First-principles data

Pt<sub>2</sub>Yb (space group Fd-3m, No. 227)
functional: r2SCAN
N(E<sub>F</sub>): 1.18 per eV per atom

beta-Ni3Sb (space group Fm-3m)
functional: r2SCAN
N(E<sub>F</sub>): 0.61 per eV per atom

GaMgPd<sub>3</sub> (space group Cmcm, No. 63)
functional: r2SCAN
N(E<sub>F</sub>): 0.37 per eV per atom

Mg<sub>2</sub>ScZn<sub>9</sub> (space group R-3m, No. 166)
functional: r2SCAN
N(E<sub>F</sub>): 0.36 per eV per atom

GaLa<sub>4</sub>Mg (space group Pm, No. 6)
functional: r2SCAN
N(E<sub>F</sub>): 0.89 per eV per atom

C<sub>3</sub>In<sub>2</sub>Ti<sub>5</sub> (space group R-3m, No. 166)
functional: r2SCAN
N(E<sub>F</sub>): 0.28 per eV per atom

Au<sub>4</sub>MgPd<sub>3</sub> (space group C222, No. 21)
functional: r2SCAN
N(E<sub>F</sub>): 0.34 per eV per atom

Br<sub>6</sub>NaNiRb<sub>2</sub> (space group R-3m, No. 166)
functional: r2SCAN+U+rVV10
N(E<sub>F</sub>): 0.53 per eV per atom

SSc<sub>2</sub> (space group Pnma, No. 62)
functional: r2SCAN
N(E<sub>F</sub>): 0.66 per eV per atom

Cu<sub>11</sub>La<sub>3</sub> (space group Immm, No. 71)
functional: r2SCAN
N(E<sub>F</sub>): 0.39 per eV per atom

Co<sub>4</sub>Mn (space group I4/m, No. 87)
functional: r2SCAN
N(E<sub>F</sub>): 0.67 per eV per atom

Mg<sub>2</sub>Sn<sub>2</sub>Sr (space group P4/nmm, No. 129)
functional: r2SCAN
N(E<sub>F</sub>): 0.18 per eV per atom